Q: What does r2SCAN meta-GGA give for Ni diffusion along the Σ5 (310)[001] symmetric tilt grain boundary in fcc Rh (remark: this method missed its lab check)?
A: The Q along [001] (formation + migration) is 1.43 eV.

Q: What does r2SCAN meta-GGA give for O migration along the fcc Al Σ11 (113)[1-10] symmetric tilt GB (remark: this method missed its lab check)?
A: The Q along [1-10] (formation + migration) is 0.75 eV, the Q along [33-2] (formation + migration) is 1.06 eV, the activation energy in the easiest direction minus the bulk value is -0.49 eV and the difference between grain-boundary and bulk activation energies plus segregation energy (lowest-barrier direction) is -0.60 eV.